Computed values

| Formula | Space group | System | Theory | Remark | Result |
|---|---|---|---|---|---|
| parallel bilayer PbBr$_{2}$ (CdI$_{2}$ prototype) in the eclipsed AA stacking AbC AbC | - | sites lettered from the bottom, anions in capitals | rev-vdW-DF2 | not checked against measurements | valence band maximum with respect to the top-surface vacuum level -7.058 eV; E$_{CBM}$ − E$_{vac}$ (top side) -4.468 eV |
| distorted, bare (100) slab of cubic TaN | - | C atom (bonded to 3 C and Ru) of intact adsorbed Ru(EtCp)2, coverage 0.65 per nm² | RPBE ΔSCF on r2SCAN+rVV10 geometries | its lab check passed, but had no case like this; the thin slab distorts; the surface is metastable, as it has a lower form; a lower magnetic state wasn't used; partly dissociated, with a bond stretched by over 18%; the slab is probably too thin, so it may be 0.4 eV off; a bond of the surface opens | E$_{B}$(C 1s) (E$_{F}$ = 0, calibrated to one experimental line) 284.77 eV |
| transition state in the aqueous oxidation of the Ge-Ge bond of GeH2(GeH3)-GeH3 (a cluster model of germanium) by HO2⁻ | - | 4 further explicit waters, etchant at 1 mol/L, one-step oxidation; at this point: 2 Ge-O bonds form, Ge-Ge breaks, O-O breaks and H transfer | ωB97M-V/SMD//B3LYP-D4 | probably too high, as this functional overestimates saddles with a long O-O bond | Wiberg bond order between the central Ge and the leaving Ge 0.70; partial charge on the central Ge from IAO population analysis 0.27 e; IAO charge on the leaving Ge 0.38 e; forming-bond Ge–O Wiberg index 0.31 |
| Si | Fd$\bar{3}$m | As_i at the core of the undissociated 60° dislocation, Burgers vector 1/2⟨110⟩, line along ⟨110⟩, glide plane (111), core structure: glide set, with a 5/7 ring and its core atoms paired along the line, one defect per 15.4 Å of line | r2SCAN | - | shortest interatomic distance to As at the core in charge state 0 2.31 angstrom; Löwdin charge on As at the dislocation core in charge state 0 -0.10 e; m$_{Hirshfeld}$(As) at the dislocation core, q = 0 0.02 Bohr magnetons; lowest-energy site to core center distance (q = 0) 1.5 angstrom; excess Voronoi volume of its most stable site in the clean dislocation core, for charge state 0 1.2 % |
| (10$\bar{1}$0) surface of GaN with one NH$_{2}$ group bonded to each outermost gallium and one hydrogen atom to each outermost nitrogen | - | band of the bend of NH bonded to three Ga (2 modes per cell) at the reacting site after the step N-H* + SiMe3(NMe2) → N-SiMe3* + HNMe2, 1.0 nm² cell | PBEsol | not checked against measurements; another conformer than in r2SCAN+rVV10; the product may have lower forms | I$_{IR}$ per cell (E ⊥ surface) 4.0 km/mol |
| Al(CH3CH(CH2)CH3)2Cp adsorbed on Al-terminated D023-ZrAl3(110) | - | - | rev-vdW-DF2 | this method missed its lab check on binding energies; some starts fell apart, so it may be short-lived | harmonic Gibbs free energy of adsorption at 10 Pa and 200 °C 0.10 eV; harmonic Gibbs free energy of adsorption at 10 Pa and 300 °C 0.40 eV; harmonic Gibbs free energy of adsorption at 10 Pa and 400 °C 0.70 eV |
| ScBr$_{3}$* → ScBr$_{2}$* + Br* on Al/Sc-terminated Al$_{3}$Sc(111) with 3.4 preadsorbed CH$_{3}$CH(CH$_{2}$)CH$_{3}$ per nm² | - | 1.16 nm² cell | harmonic transition-state theory on RPBE//rev-vdW-DF2 | the layer rearranges into a higher form than its reference, and a lower one may exist; the barrier may be too high, as the path starts above the reactants' lowest state; the saddle has no imaginary mode on a rigid slab; may be too fast, as any rise to the separated fragments isn't counted; the reactant is unbound in this method, so this means little | log10 of the forward rate constant in s⁻¹ at 200 °C 5.9; log10 of the forward rate constant in s⁻¹ at 300 °C 7.0; log10 of the forward rate constant in s⁻¹ at 400 °C 7.8 |
| gaseous CoCl2(NH2) | - | name: amidodichlorocobalt | binary-encounter-Bethe (BEB) theory on G0W0 levels//ωB97X-D3(BJ) | not checked against measurements | total electron impact ionisation cross-section at 100 eV 12.3 Å²; total electron impact ionisation cross-section at 200 eV 10.3 Å²; total electron impact ionisation cross-section at 500 eV 6.38 Å²; total electron impact ionisation cross-section at 1000 eV 3.97 Å² |
| InAl$_{3}$P$_{4}$ | P$\bar{4}$3m | Bi substituting for Al, an ordered alloy | HSE06 | - | zero-phonon energy for electron capture at a centre of charge +1 1.25 eV; structural relaxation energy after a defect of charge +1 captures an electron 0.20 eV; average vibrational quantum for electron capture by a centre of charge +1 42 meV; HR factor S, lower limit (e⁻ capture, charge state +1) 4.7; classical nonradiative multiphonon (NMP) barrier for electron capture in charge state +1 1.39 eV; vertical emission energy for radiative electron capture by the +1 state 1.05 eV |
| amorphous In-Ga-Zn oxide (In:Ga:Zn = 4:1:1) | - | O atom (bonded to 2 In, 1 Ga and 1 Zn; 2.81 Å from the defect) at interstitial H (charge -1; as H on metal; nearest metals Zn at 1.6 Å, In at 2.4 Å, Ga at 2.9 Å, In at 3.0 Å and In at 3.0 Å) | LAK on r2SCAN geometries | such values missed their lab check; a learned potential made the glass; usually not the lowest form at this charge; the sign means little, as η is near 1 | nuclear quadrupole coupling constant C_Q of ¹⁷O 2.67 MHz |
| Al8SbAs7 | F-43m | C on As's site, an ordered alloy, on the 24g site with 4 Al neighbours at a mean 2.47 Å | r2SCAN with HSE06 band edges | this method missed its lab check | most positive stable charge state 0.00 e; lower limit of the stable charge states -1 e |
| HfZrO$_{4}$ | Pc | C substituting for O, on the O site with 2 Hf + 2 Zr neighbours at a mean 2.19 Å, net spin 0 μB at charge +2 and 1 μB at charge +1, in a metastable form at charge +1 | r2SCAN | it has rearranged away from the named sites; one charge is never the lowest (negative U); this method missed its lab check | double donor level (1+/2+) above E$_{v}$ 3.57 eV; double donor level (1+/2+) below E$_{c}$ 0.90 eV |
| amorphous Si$_{40}$O$_{40}$N$_{18}$C$_{10}$H$_{14}$ cell representing SiOCN with 11 at.% H | - | reaction Si-C + H2S → Si-SH + H-C of one molecule with one Si-C bond, at the bond with the lowest transition state found | PBE0-D3(BJ) on r2SCAN+rVV10 geometries | barely checked against measurements; the glass is a bond-switching model; probably about 0.2 eV too low, to judge by coupled cluster on molecules | ΔE‡ relative to the molecule's lowest minimum beside the bond 1.09 eV |
| reconstructed amorphous Al$_{2}$O$_{3}$ with F | - | one impact of a neutral 50 eV Ar atom, incident along the normal, aimed at a point 0.1 Å from the highest Al atom, on a line that passes 0.84 Å from F 1.3 Å above the top and 0.10 Å from Al at the top, slab at 0 K, depths below the host's highest atom, negative above it | r2SCAN molecular dynamics | one trajectory, not a mean; a learned potential made the glass | distance of the incident particle from the nearest target atom 0.8 fs into the simulation 3.23 angstrom; distance of the incident particle from the nearest target atom 5 fs into the simulation 2.61 angstrom; distance of the incident particle from the nearest target atom 9.2 fs into the simulation 2.02 angstrom; distance of the incident particle from the nearest target atom 13.4 fs into the simulation 1.56 angstrom; distance of the incident particle from the nearest target atom 19 fs into the simulation 1.62 angstrom; distance of the incident particle from the nearest target atom 25.6 fs into the simulation 1.54 angstrom |
| amorphous indium-gallium oxide (1:1 In:Ga) | - | O atom (bonded to 1 In and 2 Ga at 1.82 to 2.27 Å), defect-free, quenched sample 6 | r2SCAN with semicore states | such values missed their lab check; a learned potential made the glass | nuclear quadrupole coupling constant C_Q of ¹⁷O -3.97 MHz |
| amorphous In-Ga-Zn oxide (In:Ga:Zn = 5:1:6) | - | In atom (bonded to 5 O; 3.64 Å from the defect) at interstitial H (charge +1; as a hydroxyl; nearest metals Zn at 2.4 Å, In at 2.5 Å, In at 2.6 Å, In at 2.7 Å and In at 3.0 Å) | LAK on r2SCAN geometries | such values missed their lab check, which had only other elements; a learned potential made the glass; the structure isn't a minimum in HSE06 | ¹¹⁵In quadrupolar coupling constant C_Q 231 MHz |